DFT results

We ran mTASK on the (010) Al$_{3}$InP$_{3}$As surface (Cm) (9.9 Å thick layer) and found that its computed lowest direct band-gap energy E$_{dir}$ is 2.204 eV.
When Rh$_{5}$LuLaB$_{4}$ (Fmm2) is calculated with DFT-r2SCAN, the computed electronic band gap is 0.00 eV.
We ran DFT (LDA) on ScSbSe$_{2}$Te (Cm) (remark: doubtful: it includes the strain energy of another functional's geometry) and found that its ΔE$_{f}$ is -0.90 eV atom⁻¹.
When an antimony-for-tin substitution (Sb$_\text{Sn}$) in SnGe$_{11}$ (Cm) (sublattice concentration 1/4) is calculated with GFN1-xTB (tight binding), the electronic DOS in a window of about ±0.4 eV centered on the Fermi energy is 0.154 states/eV per atom.
When Sb$_{4}$AsTe$_{7}$ (P$\bar{3}$m1) is calculated with rVV10, the electronic DOS in a window of about ±0.4 eV centered on the Fermi energy is 0.395 states/eV per atom.
When the (110) dilithium peroxide surface (Pnma) (7.9 Å thick layer) is calculated with DFT (LDA) (remark: doubtful: it includes the strain energy of another functional's geometry), the surface energy σ is 1.06 J/m^2.
We ran DFT-HSE06 on the (100) Ag$_{8}$P surface (I4/mmm) (8.6 Å thick layer) and found that its electronic DOS in a window of about ±0.2 eV centered on the Fermi energy is 0.251 states/eV per atom.
We ran HSE12s on PdPt$_{4}$Fe$_{5}$ (P2/m) and found that its computed electronic band gap is 0.00 eV.
We ran HSEsol on a neutral calcium antisite on the palladium site (Ca$_\text{Pd}$) (site 2 of 3) in InPd$_{4}$Ca$_{2}$Sb$_{3}$ (P$\bar{4}$m2) (30-atom supercell) and found that its electronic DOS in a window of about ±0.4 eV centered on the Fermi energy is 0.360 states/eV per atom.
When Al$_{3}$IrNbTa (P6$_{3}$mc) is calculated with DFT-r2SCAN, the volumetric mass density is 9.867 g/cm^3, the average distance from each atom to its closest neighbor is 2.624 Å, the cell parameter a is 5.150 Å, the length of lattice vector c is 8.017 Å, the average distance between Ta and its 16 nearest neighbours is 3.004 Å and the average distance between Nb and its 16 nearest neighbours is 3.005 Å.
When CsRbAuP (Ama2) is calculated with BLYP, the ΔE$_{f}$ is -0.59 eV atom⁻¹.
When the (010) Bi$_{3}$PtBa surface (Pmn2$_{1}$) (13.1 Å thick layer) is calculated with DFT-PBEsol, the work function is 3.24 eV.
We ran rVV10 on a sheet of In2Te3 (P1) (2 layers) (remark: doubtful) and found that its CBM depth below vacuum is 5.18 eV.
When the (0001) CuAg$_{8}$ surface (P$\bar{3}$1m) (6.9 Å thick layer) is calculated with DFT-r2SCAN, the average distance from each atom to its closest neighbor is 2.811 Å, the slab thickness between the outermost nuclei is 4.569 Å and the shortest interatomic distance is 2.806 Å.
When the (010) Hg$_{2}$MgTe$_{3}$ surface (Cc) (6.9 Å thick layer) is calculated with r2SCAN+D3(BJ), the surface energy σ is 0.38 J/m^2.
We ran DFT-r2SCAN on a (10$\bar{1}$0) surface slab of CuZr$_{6}$As$_{2}$ (~13 Å thick, indexed on the ordered crystal's axes, outermost Zr replaced by Nb) and found that its magnetization M is 0.21 μB/atom.
We ran DFT-HSE06 on Ga$_{4}$AlN$_{3}$As$_{2}$ (P1) and found that its volumetric mass density is 5.513 g/cm^3, its average distance from each atom to its closest neighbor is 2.042 Å, its cell parameter a is 4.945 Å, its cell length b is 5.973 Å, its length of lattice vector c is 6.079 Å and its average distance between Ga and its 2 nearest neighbours is 2.008 Å.
When Na$_{2}$CsF$_{3}$ (Immm) is calculated with DFT-PBEsol, the VRH shear modulus G is 17.35 GPa, the Young's modulus E in the Hill approximation is 44.74 GPa, the Poisson's ratio (Voigt–Reuss–Hill average) is 0.290, the polycrystalline longitudinal elastic wave velocity v$_{l}$ is 3.938 km/s and the speed of sound (shear waves, polycrystal) is 2.143 km/s.
We ran r2SCAN+D3(BJ) on an indium-for-zirconium substitution (In$_\text{Zr}$) (next to 1 S and 5 Se) in Zr$_{2}$Hf$_{2}$S$_{3}$Se$_{5}$ (Pm) (sublattice concentration 1/4) and found that its cell parameter a is 6.448 Å, its cell length b is 3.713 Å, its length of lattice vector c is 12.24 Å, its average distance from the dopant site to its 6 nearest neighbors is 2.724 Å and its volumetric strain based on volume per atom is 0.393 %.
We ran BEEF-vdW on a nitrogen-for-sulfur substitution (N$_\text{S}$) (6-fold site) in Nb$_{3}$S$_{4}$ (P6$_{3}$/m) (sublattice concentration 1/16) (remark: doubtful: it includes the strain energy of another functional's geometry) and found that its substitutional energy is 1.31 eV.
We ran B1WC on a neutral missing phosphorus atom (V$_\text{P}$) (site 2 of 2) in Mn$_{2}$MgP$_{2}$O$_{8}$F$_{2}$ (P1) (30-atom supercell) (remark: doubtful) and found that its computed widest gap in the density of states around E$_{F}$ is 1.620 eV, its computed HOMO-LUMO energy gap ΔE$_{HL}$ is 1.620 eV, its total magnetic moment per cell is 13 μ_B and its maximum site-projected spin moment is 3.789 μ_B.
When SnRuLa$_{3}$ (P2$_{1}$/m) is calculated with DFT-PBEsol, the elastic Debye temperature θ$_{D}$ is 165.0 K.
When orthorhombic Cs2SiZn (Cmcm, no. 63) is calculated with M11, the computed widest gap in the density of states around E$_{F}$ is 5.197 eV and the computed HOMO-LUMO energy gap ΔE$_{HL}$ is 5.197 eV.
We ran DFT-PBEsol on a neutral C-on-N antisite in a sheet of NiCuC4N4 (20-atom cell) and found that its IP is 6.07 eV.